Simulation summary

C_S in free-standing puckered monolayer GeS; r2SCAN+rVV10 (remark: such values missed their lab check); trap level Et − Ev (2−/1−) 2.27 eV; trap depth Ec − Et (2−/1−) -0.29 eV; ε(-1/-2) − E_vac -3.07 eV
MoCl5 adsorbed on Si-terminated Mo5Si3(110); RPBE//rev-vdW-DF2 (remark: the same calculation in rev-vdW-DF2 missed its lab check); adsorption energy E_ads (negative = bound) -1.95 eV; formation energy w.r.t. Mo(s) + HCl(g) + H2(g) -2.44 eV
amorphous In-Ga-Zn oxide (In:Ga:Zn = 2:1:2), Zn atom (neighbours O at 1.97, 1.98, 1.99 and 2.09 Å; nearest metal Zn at 2.89 Å; 4.09 Å from the defect) at interstitial H (charge 0; as H on metal; nearest metals Zn at 1.7 Å, Ga at 3.0 Å, Zn at 3.4 Å, In at 3.4 Å and In at 3.5 Å); LAK on r2SCAN geometries (remark: a learned potential made the glass; the structure isn't a minimum in HSE06; the isotropic part lacks core polarization; this form is never the stable one in HSE06); contact hyperfine coupling to the Zn-67 nucleus -2.7 MHz; smallest-magnitude principal value of the ⁶⁷Zn hyperfine tensor -1.6 MHz; ⁶⁷Zn hyperfine tensor eigenvalue of second-largest magnitude -2.7 MHz; principal ⁶⁷Zn HFCC (largest in magnitude) -3.8 MHz
vacancy on an O site in an Ru(0001)/a-SiO2/Ru(0001) stack enriched by 1.1 O atoms per square nanometre, 1.8 Å from the electrode's outer plane at interface 2, at a site bonded to 2 Ru + 1 Si, 10.5×10¹³ per cm²; LAK (remark: one site in one model; not checked against measurements); formation energy with EF at the electrode Fermi level, relative to O2 molecules 4.35 eV; ΔE_scav for O from this site to an interstitial position in the bulk-like part of the electrode (< 0 favourable) 5.22 eV; ΔE(O: this site → nearer interface), negative if favorable 1.48 eV
surface reaction cyclo[C(C(C)(CH3))CCC(CH)CHCH](a) → cyclo[C(C(C)(CH3))CCC(C)CHCH](a) + H(a) on the Ru(0001) facet; r2SCAN+rVV10//rev-vdW-DF2 (remark: not checked against measurements); reaction energy E_rxn, non-interacting separate adsorbates -0.11 eV
amorphous InGaZnO4 of low density (5.53 g/cm³), O atom (bonded to 2 In, 1 Ga and 1 Zn at 1.87 to 2.41 Å), defect-free, quenched sample 4; LAK on r2SCAN geometries (remark: such values missed their lab check; a learned potential made the glass); ¹⁷O quadrupolar coupling constant C_Q -2.33 MHz
rupture of the silicon–carbon bond of the low-k organosilicate model compound Si(OSiH3)3-CH3 by the HF2⁻ anion in an aqueous medium, 3 further explicit waters, etchant at 1 mol/L, associative path; PBE0-D3(BJ)/SMD//B3LYP-D4 (remark: this method missed its lab check); overall free-energy barrier ΔG‡ (25 °C, largest climb from the reactants or any earlier minimum) 167.3 kJ/mol; log10 of the pseudo-first-order Eyring rate constant per bond in s⁻¹ at 25 °C and 1 mol/L etchant -16.5
isolated Rh adatom on Rh(111) with 0.25 ML of Ru substituted into the surface layer; transition-state theory on r2SCAN+rVV10 with PBEsol's prefactor (remark: not checked against measurements; the program warned about an electronic state; the slab's magnetism may be an artefact; the added element's arrangement is assumed); k_hop per path along the easiest direction (T = 25 °C) 37000 s⁻¹; k_hop per path along the easiest direction (T = 100 °C) 1.4e+06 s⁻¹; k_hop per path along the easiest direction (T = 250 °C) 8.5e+07 s⁻¹; k_hop per path along the easiest direction (T = 400 °C) 8.4e+08 s⁻¹
BCl3 adsorbed on Mo(110), with half a layer of O in threefold hollows (2×1), coverage 0.89 per nm², intact; r2SCAN+rVV10 (remark: not checked against measurements; at best metastable, as a reacted form is lower in r2SCAN+rVV10); adsorption energy (negative if bound) -0.53 eV
adsorption system AlH3(N(CH3)3) on nickel (111); detailed balance with unit sticking on rev-vdW-DF2 (remark: this method missed its lab check on binding energies); log10(kd/s⁻¹) for desorption at 200 °C -13.6; log10(kd/s⁻¹) for desorption at 300 °C -8.3; log10(kd/s⁻¹) for desorption at 400 °C -4.6
zinc-blende Si0.5Ge0.5, carbon interstitial defect (C_i), an ordered alloy, charge +1, spin 1/2, about C2v symmetry, nucleus: C with 2 Si at 1.84 Å and 1 Ge at 1.88 Å, part of the defect and with the most spin; r2SCAN on HSE06 geometries (remark: sensitive to the k-mesh); integrated spin magnetization in the atom's Voronoi volume 0.551 electrons
one HCl molecule on free-standing monolayer h-BN with a triangular nine-atom hole (six B and three N) whose 9 rim atoms each carry one H, dissociated; r2SCAN+rVV10 (remark: Cl comes free of the sheet; one such state, which may not be the lowest); Bader charge of the molecule's atoms together -0.24 e; shortest H(molecule)–N(sheet) distance 1.12 angstrom; net magnetic moment 0.00 μ_B
a regular Si-Si bond near the interface of SiO2 on Si(001) (model 2), 1.9 Å into the Si from interface 1; HISS (remark: one site in one model; one charge is only metastable; the same calculation in HSE06 missed its lab check); thermodynamic charge-state transition energy (+2/+1) from the top of the silicon valence band -0.09 eV; thermodynamic charge-state transition energy (+2/0) from the top of the silicon valence band -0.71 eV; thermodynamic charge-state transition energy (+1/0) from the top of the silicon valence band -1.33 eV
single Zn atom on free-standing graphene with a C monovacancy; HSE06+rVV10 on r2SCAN+rVV10 geometries (remark: the same calculation in r2SCAN+rVV10 missed its lab check); maximum binding energy over all sites, relative to the free atom (positive = bound) 1.45 eV; ETS (through-sheet penetration, free atom = 0) 0.23 eV; energy change from an adatom on the pristine sheet to the most stable site -1.30 eV; ΔETS for passing through the sheet (ref. adatom on pristine sheet) 0.38 eV
rutile-phase TiO2 containing 1 B in place of Ti and 1 F in place of O per 8 formula units, lowest arrangement found, stress-free, space group P1, the ideal rutile cell's axes a ≤ b; r2SCAN+rVV10 (remark: not checked against measurements); a 4.574 angstrom; lattice parameter b 4.662 angstrom; unit cell parameter c 2.915 angstrom; volume per f.u. 31.08 Å3; largest deviation of α, β or γ from 90° 0.5 deg
amorphous Al2O3 with 7.2 OH per nm², reaction O-H* + GaCl3 → O-GaCl2* + HCl, 1.11 nm² cell, gas at 10 Pa; transition-state theory on HSE06-D3(BJ)//r2SCAN+rVV10 (remark: r2SCAN+rVV10 missed its lab check on sticking probabilities; includes a surface proton's move; one patch of a glass that a learned potential made; other bonds change too; the saddle covers only part of the step; the slab has a lower form; with estimated vibrations); log10(net TOF / s⁻¹) at 150 °C, without competing reactions -4.1; log10(net TOF / s⁻¹) at 250 °C, without competing reactions -1.1; log10(net TOF / s⁻¹) at 350 °C, without competing reactions 1.0; log10(net TOF / s⁻¹) at 450 °C, without competing reactions 2.5
rutile tin dioxide, tantalum on the tin site (Ta_Sn), charge +1, no free-carrier scattering, 1e20 defects/cm³, averaged over directions; r2SCAN + T-matrix and Boltzmann transport (remark: this method missed its lab check on dopants that give free carriers; the defect's scattering is probably a little low); lattice contribution to thermal conductivity at 300 K including boundary scattering with Lb = 20 nm 10.7 W m⁻¹ K⁻¹; lattice contribution to thermal conductivity at 300 K including boundary scattering with Lb = 100 nm 19.1 W m⁻¹ K⁻¹; lattice contribution to thermal conductivity at 300 K including boundary scattering with Lb = 1000 nm 29.2 W m⁻¹ K⁻¹
bixbyite indium oxide (Ia-3, no. 206), lithium interstitial defect (Li_i), charge +1, no free-carrier scattering, 1e20 defects/cm³; PBEsol (partly with r2SCAN force constants) + T-matrix and Boltzmann transport (remark: the same calculation in r2SCAN missed its lab check on dopants that give free carriers; the defect's scattering is probably a little low); LTC at 300 K with the defect modelled as massless and altering only the interatomic force constants 12.0 W m⁻¹ K⁻¹
gaseous tris(dimethylamido)aluminium dimer ([Al(NMe2)3]2), C atom (bonded to 3 H and N; C-N 1.44 Å; one of 8 alike), isolated molecule; HSE06 ΔSCF on r2SCAN+rVV10 geometries (remark: its lab check passed, but lacked some of these elements); C 1s binding energy (referenced to the vacuum level, calibrated to one measured line) 290.80 eV; XPS chemical shift of C 1s vs. C bonded to 4 H in CH4(g) -0.04 eV
single platinum adatom on two pseudomorphic layers of Ru on Pt(111); RPBE (remark: not checked against measurements; the added element's arrangement is assumed); Ed (hopping, easiest direction) 0.382 eV
gaseous Ni(NMe2), name: (dimethylamido)nickel; PBE0-D3(BJ)//ωB97X-D3(BJ) (remark: not checked against measurements; the double hybrid and the other functionals disagree); vertical ionisation energy (VIE) 6.70 eV; adiabatic ionization potential 6.66 eV
solid Ga(hfac)3, molecular crystal, space group P21/c, 4 formula units per primitive cell, hypothetical packing copied from the Cr analogue; rev-vdW-DF2 (remark: this method missed its lab check on differences between like compounds); ΔE_ZPE (gas minus crystal) -3.7 kJ/mol
antiferrodistortive strontium titanate, vacant titanium site (Va_Ti), charge -3, spin 1/2, about C1 symmetry, nucleus: Sr with 12 O at 2.44 to 2.97 Å, 2.44 Å from the atom with the most spin, mean of 2 alike; HSE06 (remark: this charge is never the stable one; some of the distortion may be the host's own; the isotropic part lacks core polarization); isotropic ⁸⁷Sr hyperfine coupling constant 3.33 MHz; ⁸⁷Sr anisotropic hyperfine coupling b (A∥ = a + 2b) -0.27 MHz
ZrB2 (P6/mmm), Cu migration by the interstitial mechanism; optB86b-vdW on r2SCAN geometries (remark: not checked against measurements; may not be converged with the cell's size); highest saddle-point energy along the Cu diffusion path relative to bulk Cu 9.01 eV
the gas-phase dissociative electron attachment e⁻ + SiHMe3 → SiMe3 + H⁻; B2GP-PLYP-D3(BJ)//ωB97X-D3(BJ) (remark: not checked against measurements); 0 K thermochemical threshold energy 3.41 eV
H_i near the a-Al2O3/a-InGaZnO4 interface, 1.7 Å into the amorphous InGaZnO4 from interface 1, bonded to 1 O at charge +1, bonded to 1 Ga + 1 In at charge -1; HSE06 (remark: one site in one model; one charge is only metastable; its depth differs with its charge; this method missed its lab check; includes rebonding); 1D configuration coordinate offset ΔQ, charge states +1/-1 12.9 amu^½ Å
cluster of 3 Ni atoms on the bare MgO(100) surface, unreacted with the surface; rev-vdW-DF2 (remark: the same calculation in r2SCAN+rVV10 missed its lab check); energy of the heaped or upright form less the flat-lying form -0.78 eV
aq. HO2⁻ oxidation of Si(OH)3-SnH3 (Si-Sn bond, cluster model for SiGeSn), 3 further explicit waters, etchant at 1 mol/L, multistep oxidation; LC-ωPBE-D3(BJ)/SMD//B3LYP-D4 (remark: this method missed its lab check; the change with temperature is unreliable); log10 of the pseudo-first-order Eyring rate constant per bond in s⁻¹ at 80 °C and 1 mol/L etchant 6.3
4H-silicon carbide (P63mc, no. 186), 4H polytype; r2SCAN; upper frequency limit of the phonon spectrum 29.2 THz; directionally averaged slow transverse sound velocity 7.40 km s⁻¹; angle-averaged fast transverse acoustic (FTA) wave speed 7.89 km s⁻¹; orientation-averaged P-wave velocity VP 12.6 km s⁻¹
Sr2TiO4:Ca (Ruddlesden-Popper structure, 1 Ca in place of Sr per 4 f.u.), stress-free, space group Cm, the ideal Ruddlesden-Popper cell's axes a ≤ b, single domain at 0 K and fixed strain; r2SCAN+rVV10 with PBEsol's Born charges and ε∞ (remark: this method missed its lab check; the cell is polar, so this may be a frozen ferroelectric's response); εr along a between E = −1 and +1 MV/cm 75.2; induced dipole moment per unit volume along a at 1 MV/cm 6.57 μC/cm2; energy storage density at 1 MV/cm along the a axis 3.36 J/cm³
glassy HfF4, reaction HfBr3* + F* + HBr(g) → HfBr4* + HF(g) at a top Hf atom (originally bonded to 6 F), 1.39 nm² cell; RPBE//r2SCAN+rVV10 (remark: not checked against measurements; a state may be metastable; one site of one small amorphous model); reaction energy of ligand uptake 0.96 eV
the aqueous cleavage of the Si-Cl bond of Si(SiH3)3-Cl (a cluster model of silicon after a halogen's etch) by F⁻, 3 further explicit waters, etchant at 1 mol/L, associative path; LC-ωPBE-D3(BJ)/SMD//B3LYP-D4 (remark: this method missed its lab check); complexation free energy at 25 °C (reactant complex minus separated reactants) 34.6 kJ/mol; Gibbs free energy of the intermediate (adduct) relative to the separated reactants at 25 °C -10.0 kJ/mol; G(product complex) − G(separated reactants) at 25 °C -22.4 kJ/mol